Formula  Symmetry  System  Functional  Remark  Result
CaMgP2Se6  R3  -  rVV10  -  V/N 25.8 A^3/atom
Mn2Ir  -  (010)-oriented slab, t ≈ 7 Å, outermost Ir atoms replaced with Pt  GGA-PBEsol  doubtful  D(E) averaged from about 0.2 eV below to about 0.2 eV above EF 1.084 states/eV per atom; spin polarization P close to the Fermi level -14.35 %; largest atomic spin magnetic moment 3.658 Bohr magnetons